ωB97X-D3(BJ) predicts that gaseous SbH(NEtMe)2⁺ (doublet, cation of: bis(ethylmethylamido)hydridoantimony) has a r(Sb-H) (center to ligand) of 1.704 Å, a distance from the Sb centre to the nearest ligand N atom of 1.948 Å, a longest centre–ligand distance r<sub>max</sub>(Sb–N) of 2.205 Å, a smallest angle between Sb–H and Sb–N bonds at the same Sb atom of 86 deg, a largest hydrogen–antimony–nitrogen bond angle of 96 deg and a N–Sb–N valence angle of 95 deg.